Calculated properties

Ga2O2(SeO3) (C2/m) was studied in r2SCAN+rVV10, where its formation energy from the elements equals -1.6 eV/atom.